DFT results

According to r²SCANh, monoclinic Zn3Si2GeP6 in C2 has a calculated bandgap of 1.39 eV.
At the DFT (PBEsol) level, hexagonal VLuN2 in P6_3/mmc shows a calculated bandgap of 0.00 eV.